Computed values

DFT (PBEsol) predicts that TiCo₂Pt [P4/mmm] (ε_biax = -2.25% in the (001) plane, all other strains zero) (remark: doubtful: the cells may be in different spin or electronic states, so their differences needn't come from the stated change) has a lowest ω_opt(Γ) (< 0 if imaginary) of 169.6 cm^-1.